Computed values

According to HSE06 on r2SCAN geometries, a Zn atom (with a share of the trapped electrons; neighbours O at 1.91, 2.04 and 2.12 Å; nearest metal In at 2.48 Å; 2.24 Å from the defect) at interstitial H (charge -1; as a hydroxyl; nearest metals Zn at 2.2 Å, Zn at 2.4 Å, In at 2.8 Å, Ga at 2.9 Å and Zn at 3.1 Å) in a-InGaZnO₄ (remark: such values missed their lab check; a learned potential made the glass; metals trap two of the electrons, and in HSE06 such forms are almost never as stable as charge +1; includes a lasting rearrangement of the glass; the sign means little, as η is near 1) has a quadrupole coupling C_Q of ⁶⁷Zn of -24.1 MHz and a field-gradient asymmetry η of 0.97.